Computed values

ordered Hf0.5Zr0.5O2 [P2_1, No. 4] by G0W0@r2SCAN => lowest direct r2SCAN+G0W0 bandgap 6.25 eV, lowest direct bandgap relative to the fundamental bandgap (one-shot GW from r2SCAN) 0.16 eV
NaH [F-43m] by G0W0@r2SCAN => lowest direct r2SCAN+G0W0 bandgap 7.05 eV, lowest direct bandgap relative to the fundamental bandgap (one-shot GW from r2SCAN) 0.73 eV
Ac2Ge3O9 [I23, No. 197] by G0W0@r2SCAN => lowest direct r2SCAN+G0W0 bandgap 3.82 eV, lowest direct bandgap relative to the fundamental bandgap (one-shot GW from r2SCAN) 0.03 eV
cesium zinc borate fluoride [R32, No. 155], start: r²SCAN by G0W0@r2SCAN => lowest direct r2SCAN+G0W0 bandgap 7.55 eV, lowest direct bandgap relative to the fundamental bandgap (one-shot GW from r2SCAN) 0.55 eV
Cs2NaSbS4 [I-42m, No. 121] by G0W0@r2SCAN => lowest direct r2SCAN+G0W0 bandgap 4.35 eV, lowest direct bandgap relative to the fundamental bandgap (one-shot GW from r2SCAN) 0.00 eV
LuCdCCl [P-3m1, No. 164], start: r²SCAN by G0W0@r2SCAN => lowest direct r2SCAN+G0W0 bandgap 2.25 eV, lowest direct bandgap relative to the fundamental bandgap (one-shot GW from r2SCAN) 0.00 eV
GaOCl [Pca21] by G0W0@r2SCAN => lowest direct r2SCAN+G0W0 bandgap 6.04 eV, lowest direct bandgap relative to the fundamental bandgap (one-shot GW from r2SCAN) 0.00 eV
AgNbCl6 [C2, No. 5], start: r²SCAN by G0W0@r2SCAN => lowest direct r2SCAN+G0W0 bandgap 2.58 eV, lowest direct bandgap relative to the fundamental bandgap (one-shot GW from r2SCAN) 0.06 eV